crystal	space group	theory	remark	mixing enthalpy with respect to P-3m1 Ni2Cu and P-3m1 Ni2Li [meV per atom]
Ni4LiCu	P2/m, No. 10	HSE	doubtful	-85.98